Computed values

compound	space group	case	theory	remark	result
α-cristobalite SiO₂(101) slab bearing 4.9 single silanols (≡Si-OH) per square nanometer of surface	-	band of the skeletal bend at C bonded to O and Ru (mixed with the skeletal bend at Ru bonded to seven C and O; skeletal bend at CH bonded to two C and Ru; the highest in wavenumber of 3 such; 2 modes per cell) at the reacting site after the step O-H* + RuCpEt(CO)2 → O-Ru(C5H5)(CO)2* + C2H6, cell area 1.6 nm²	GGA-PBEsol	not checked against measurements; the product may have lower forms	IIR per cell (E ⊥ surface) 18 km/mol
a-HfO₂ functionalized with OH at 6.7 groups/nm²	-	Ta atom (bonded to 5 F, and to 2 O of the surface) of intact adsorbed TaF5, surface coverage 0.84 nm⁻²	r2SCAN on r2SCAN+rVV10 geometries	one small patch, and a learned potential made the glass; less sure, as electrons probably drifted into a level that the hole pulls down	Bader charge of Ta with the core hole (hole charge included) 3.05 e; extra electrons in the adsorbate's Bader volumes with the core hole relative to the ground state (overestimate of charge transfer) 0.48
amorphous Si2N2O with 1.7 NH2, 3.4 OH and 3.4 NH per nm²	-	etch step (*N)(*O)2Si(NH2) + H2O(g) → (*N)(*O)2Si(OH) + NH3(g) (H2O replacing NH2), at the Si that starts bonded to O at 1.63, O at 1.64, N at 1.71 and N at 1.72 Å, whose 1.71 Å bond breaks, 1.18 nm² cell	r2SCAN+rVV10	not checked against measurements; its edge-sharing tetrahedra may be unusually reactive; one patch of a glass that a learned potential made; one site of one small amorphous model; the surface is metastable, as it has a lower form	energy of the separated products relative to the separated reactants -0.40 eV; reaction energy before product desorption (relative to isolated reactants) -0.95 eV; desorption energy of the gas-phase product 0.56 eV
In-Zn-O in the amorphous phase (In:Zn at. ratio 2:1)	-	O atom (bonded to 2 In and 1 Zn; 3.30 Å from the defect) at an O vacancy holding one H (charge -1; as H on metal; the missing O was bonded to 3 In and 1 Zn; nearest metals In at 1.8 Å, In at 2.3 Å, Zn at 2.7 Å, In at 3.7 Å and In at 3.8 Å)	LAK on r2SCAN geometries	such values missed their lab check; a learned potential made the glass; it may ionize in a larger cell; metals trap two of the electrons, and in HSE06 such forms are almost never as stable as charge +1	C_Q (e²qQ/h) of ¹⁷O 3.85 MHz
zinc-blende GaP	F-43m	Mg on Ga's site next to O on P's site, charge -1, spin 1/2, about Cs symmetry, nucleus: P with 4 Ga at 2.35 to 2.36 Å, 5.95 Å from the atom with the most spin, mean of 2 alike	DD-PBE0 on HSE06 geometries	-	local spin population from Voronoi analysis 0.020 electrons
bare Ti(0001) surface	-	ordered monolayer of the amine C6H7N (R-NH2 → RNH2*, R = phenyl), molecular coverage 3.37 nm⁻², 1 per periodic cell	rev-vdW-DF2	this kind of calculation missed its lab check; r2SCAN+rVV10's magnetism here may be an artefact; such tilts were far too large; a ring has leant over, and binds through its carbons; without spin, though the layer may be magnetic	off-normal tilt of the molecular chains 92 °
cation-codoped polar orthorhombic HfO₂ containing Sr (6.25% of cation sites) and Ta (12.5% of cation sites)	-	fully relaxed, one Hf₂₆Ta₄Sr₂O₆₄ special quasirandom structure (SQS), single-domain, x_1 along the long axis and x_3 along P, with P referenced to fluorite	HSE	not checked against measurements	piezoelectric tensor component e33 -1.29 C/m²; piezoelectric tensor component e31 -2.74 C/m²; piezoelectric tensor component e32 -1.72 C/m²; piezoelectric tensor component e15 -0.35 C/m²; piezoelectric tensor component e24 0.63 C/m²
NbN	P-6m2	Sn migration by the interstitial mechanism	r²SCAN	-	Bader charge of Sn in the lowest-energy configuration -0.10 e; Sn magnetic moment in the lowest-energy configuration 0 μB; defect-induced volume change upon relaxation, lowest-energy state 30.2 Å3; closest Sn-N contact in the lowest-energy structure 2.01 angstrom; closest Sn-Nb contact in the lowest-energy structure 2.47 angstrom
a bilayer of GaSe-type GaInS2 (S-In-Ga-S from the bottom) on SnS2 sliding from AbC AccA to AbC BaaB stacking	-	sites lettered from the bottom, anions in capitals, strained to a common lattice	DFT-LDA	not checked against measurements; the LDA lacks long-range dispersion	interlayer binding energy (in AbC AccA stacking) 9.99 meV/Å²
gaseous Ta(vinyl)F4	-	name: tetrafluoro(vinyl)tantalum	G0W0@ωB97X-D3(BJ)//ωB97X-D3(BJ)	not checked against measurements	EB of occupied level 1 (numbered from the HOMO, degenerate levels grouped) 11.3 eV; EB of occupied level 2 (numbered from the HOMO, degenerate levels grouped) 11.8 eV; EB of occupied level 3 (numbered from the HOMO, degenerate levels grouped) 14.5 eV; EB of occupied level 4 (numbered from the HOMO, degenerate levels grouped) 14.8 eV; EB of occupied level 5 (numbered from the HOMO, degenerate levels grouped) 15.2 eV; EB of occupied level 6 (numbered from the HOMO, degenerate levels grouped) 15.6 eV
clean β-Ga₂O₃(010) surface	-	surface Ga atom (bonded to 3 O, and to Cl of the adsorbate; 0.1 Å below the adsorbate-free surface's top heavy atom) beside reacted Cl2 (split into Cl (on O) and Cl (on Ga)), surface coverage 0.73 nm⁻²	HSE06 ΔSCF on r2SCAN+rVV10 geometries	its lab check passed, but had no case like this; the surface is metastable, as it has a lower form; its calibration, in a metal, may not carry over; other products may be lower	Ga 2p3/2 core-level binding energy (CLBE, from the surface's pre-adsorption vacuum level, aligned to one measured peak) 1123.41 eV
one Cl atom replacing one O atom in a-InGaZnO₄ at a reduced density of 5.53 g/cm³	-	-	HISS	a learned potential made the glass; not checked against measurements; the sites that gave a value needn't be typical; some of the neutral vacancies are shallow in r2SCAN, and may ionise in a larger cell	standard deviation over sites of the Fermi level, counted upwards from the conduction band minimum, at which the ion takes two electrons and parts into a neutral O vacancy and a distant ion (charge +1) 0.19 eV
the reaction Ru(CH2CHCHCH2)(PhEt)* → Ru(CH2CHCHCH2)* + PhEt* on Ru(10-11)	-	PhEt: ethylbenzene	r2SCAN+rVV10//rev-vdW-DF2	the same calculation in rev-vdW-DF2 missed its lab check; an adsorbate's ring lies on the surface, and has nearly left its metal	activation barrier relative to the adsorbed reactant 0.07 eV
amorphous In-Ga-Zn oxide (In:Ga:Zn = 2:3:1)	-	Ga atom (bonded to 4 O at 1.84 to 1.87 Å) (the lower in coupling of 2 such), defect-free, quenched sample 5	LAK on r2SCAN geometries	such values missed their lab check; a learned potential made the glass	⁷¹Ga quadrupolar coupling constant C_Q -12.3 MHz
Rh substituted for one Si atom 5.1 Å below the Si-terminated C49-TiSi₂(021) surface	-	setting with a < c < b	r2SCAN+rVV10 on rescaled rev-vdW-DF2 geometries	the same calculation in rev-vdW-DF2 missed its lab check on pure metals; the real surface would probably be partly covered by its own adatoms	reaction energy ΔE for host + Rh(s) → Rh-substituted host + Si(s) 0.04 eV
AlSb:Ge (F-43m, [Ge] = 1.1×10²¹ cm⁻³, 6.25% of the Sb sublattice)	-	neutral dopants in a periodic supercell, lattice constants fixed at the undoped r2SCAN+rVV10 values, without SOC	HSE06 on r2SCAN geometries	not checked against measurements	VBM position above EF in the charged, jellium-compensated undoped cell with the same hole count 0.280 eV
diamond (Fd-3m) with Sn on 3.12% of the C sites (5.5×10²¹ cm⁻³)	-	periodic array of neutral dopants, at the undoped r2SCAN lattice, no spin-orbit coupling	LAK on r2SCAN geometries	not checked against measurements	ratio of free-carrier concentration in the host bands to dopant concentration 0.00
unsupported (101) nanosheet comprising 6 cationic layers of t-ZrO₂ (P42/nmc)	-	indexed with a = 3.6 Å, b = 3.6 Å, c = 5.2 Å, no adsorbates, Sm-doped in the second cation layer, 2 Sm on Zr sites and 1 O vacancy per 45 Å² cell	r2SCAN+rVV10	not checked against measurements; the k-mesh can miss a band edge; 4f levels left out	ionization potential (IP) at the face nearest the dopants 6.00 eV; energy from the valence band maximum to the vacuum level at the far face 7.15 eV; dopant-side electron affinity 2.03 eV; electron affinity of the far surface 3.17 eV; theoretical energy band gap (counting any surface states) 3.98 eV
H interstitial near where pseudomorphic Al₀.₅Ga₀.₅N meets the (0001) face of GaN	-	within GaN at 2.7 Å from interface 1, formed by its Ga face (0001) and Al₀.₅Ga₀.₅N, bonding changes from 1 N at charge +1 to 3 Ga at charge -1	HSE	one site in one model; this method missed its lab check	isotropic 1H hyperfine parameter at the most spin-polarized atom in charge state 0 1200.5 MHz
single O₂ molecule on free-standing monolayer hexagonal BN with a triangular hole where six B and three N atoms are missing, each of the 9 atoms at its rim carrying one H	-	at its physisorption site	r2SCAN+rVV10	-	centre-of-mass height above the mid-plane of the sheet 1.64 angstrom; in-plane c.m. offset from the middle of the defect 1.20 angstrom; tilt angle of the molecule with respect to the normal of the sheet 87 °; Bader charge of the molecule -0.02 e; shortest O(molecule)–H(sheet) distance 2.58 angstrom; shortest O(molecule)–N(sheet) distance 3.29 angstrom
restructured a-Si₃N₄ with NH₂ and NH	-	one impact of a neutral 25 eV O atom, projectile launched perpendicular to the surface, aimed to miss nitrogen 4.2 Å deep by 1.12 Å and silicon 5.2 Å deep by 0.41 Å, 0 K substrate, depths taken from the highest host atom, negative above it	r2SCAN molecular dynamics	one trajectory, not a mean; a learned potential made the glass	potential energy gained by the system at time 245.6 fs 6.48 eV
CH₃CH₂I(ads) → C₂H₅(ads) + I(ads) on Mo(110) at a CH₂CHCH₂ precoverage of 2.7 nm⁻²	-	surface cell area 1.12 nm²	r2SCAN+rVV10//rev-vdW-DF2	the same calculation in rev-vdW-DF2 missed its lab check on clean surfaces' barriers; any barrier to entering the layer is left out	apparent activation energy relative to the gas-phase reactant -1.04 eV
surface reaction SiHF₂* → SiHF* + F* over ZrSi₂(021), Si-terminated, axes c < a < b	-	-	harmonic transition-state theory on optB88-vdW//rev-vdW-DF2	the same calculation in rev-vdW-DF2 missed its lab check on barriers	log10 of the forward rate constant in s⁻¹ at 200 °C 2.1; log10 of the forward rate constant in s⁻¹ at 300 °C 3.9; log10 of the forward rate constant in s⁻¹ at 400 °C 5.1; log10 of the reverse rate constant in s⁻¹ at 300 °C, per site at unit coverages 3.9
wurtzite AlN	P63mc	Be on Al's site, net spin 1 μB at charge 0 and 0 μB at charge -1	HSE	from an extrapolated curve; such barriers missed their lab check, and real ones can be far lower	classical thermal barrier for hole capture from the 1D configuration-coordinate model, starting charge state -1 0.00 eV; Marcus activation energy for hole capture by the defect in charge state -1 0.01 eV
clean Ir(111) surface	-	C atom (bonded to 3 H and C; one of 2 alike) of intact adsorbed HNEt2, surface coverage 0.98 nm⁻²	r2SCAN ΔSCF on r2SCAN+rVV10 geometries	its lab check passed, but had no case like this	C 1s core-level binding energy relative to EF (calibrated against one experimental peak) 284.46 eV
monoclinic ZrO₂	P2₁/c	titanium-lanthanum pair (Ti_Zr–La_Zr), charge 0, spin 1/2, about C1 symmetry, nucleus: O with 3 Zr at 2.06 to 2.14 Å, 2.68 Å from the atom with the most spin	r2SCAN on HSE06 geometries	a lower, rearranged state exists; the sign means little, as η is near 1	¹⁷O NQCC -0.40 MHz
homogeneous gas-phase protolytic reaction between Si(CH₃)₂(NH₂)₂ and NH₃ producing Si(CH₃)(NH₂)₃ and CH₄	-	-	transition-state theory with Eckart tunneling on r2SCAN-D4//ωB97X-D3(BJ)	the same calculation in ωB97M-V missed its lab check on rates	log10 of the bimolecular rate constant in cm³/(molecule·s) at 100 °C (high-pressure limit) -37.3; log10 of the bimolecular rate constant in cm³/(molecule·s) at 200 °C (high-pressure limit) -32.5; log10 of the bimolecular rate constant in cm³/(molecule·s) at 300 °C (high-pressure limit) -29.3; log10 of the bimolecular rate constant in cm³/(molecule·s) at 400 °C (high-pressure limit) -27.0
amorphous oxide with a metal composition of In:Ga:Zn = 1:1:2	-	O atom (bonded to 1 In and 2 Ga; 2.74 Å from the defect) at an O vacancy holding one H (charge +1; as H on metal; the missing O was bonded to 1 In, 1 Ga and 2 Zn; nearest metals Ga at 1.8 Å, Zn at 2.2 Å, In at 2.5 Å, Zn at 2.9 Å and Ga at 3.2 Å)	LAK on r2SCAN geometries	such values missed their lab check; a learned potential made the glass	C_Q (e²qQ/h) of ¹⁷O 5.35 MHz
2H-MoSe2 (P63/mmc) with Br on 2.08% of the Se sites (6.7×10²⁰ cm⁻³)	-	bulk layered crystal, periodic array of neutral dopants, at the undoped r2SCAN+rVV10 lattice	r2SCAN on r2SCAN+rVV10 geometries	the same calculation in HSE06 missed its lab check	spin-orbit-induced relative change in m*_opt of the undoped host at equivalent rigid-band electron doping 0.0 %
zincite (ZnO)	-	vacancy-sodium pair (V_O–Na_Zn), q = +1, point group C1, approximately Cs	RPBE at r2SCAN's lattice	-	⟨d(Na–O)⟩ over 3 O neighbors of the defect Na 2.178 angstrom
V_N–F pair near the Al₂SiO₅/GaN(0001) heterointerface	-	distance from interface 2 0.8 Å, within GaN, (0001̄) N-face in contact with Al₂SiO₅	HSE	one site in one model; includes a wider rearrangement of the stack; not checked against measurements	passivation energy referenced to molecular F₂ (negative = exothermic, EF at mid-gap of GaN) -4.51 eV; HF-based passivation reaction energy with 1/2 H₂ by-product (negative if exothermic), Fermi energy at mid-gap of GaN -1.61 eV
Si-P bond hydrolysis of Si(OH)₃-PH₂ (cluster model of P-doped silicon) in water	-	model with 3 extra explicit waters, reacting associatively in pure water	ωB97M-V/C-PCM//B3LYP-D4	this method missed its lab check	relative Gibbs energy of the post-reaction complex (25 °C, separated reactants as zero) -76.3 kJ mol⁻¹